Q: What does r2SCAN+rVV10 give for the NiB(110)/YScO$_{3}$(001) interface (remark: this method failed a lab check: work of separation)?
A: The work of separation is 1.67 J/m².